First-principles data

- Mg₃SiTe (space group Pm-3m): PET-OMAD-S (machine-learned potential) volume 25.0 Å³ per atom
- La₂Ta₄Si₃GeC₂ (space group I4mm): r²SCAN volume 17.7 Å³ per atom
- AuRhGeSe₄ (space group Imma): MACE-MPA-0 (machine-learned potential) volume 22.3 Å³ per atom
- Cu₂HgSnTe₄ (space group Fmm2): GGA-PBEsol volume 29.5 Å³ per atom
- LaSbP₂ (space group Cm): r²SCAN volume 24.8 Å³ per atom
- Sc₂Ag₂Ti₂Se₇S (space group Cm): PET-OMAD-S (machine-learned potential) volume 22.5 Å³ per atom
- KCdFCl2 (space group P21/m): GGA-PBEsol volume 25.0 Å³ per atom
- ordered Cd₀.₄Zn₀.₆S (space group Cm): GGA-PBEsol volume 21.4 Å³ per atom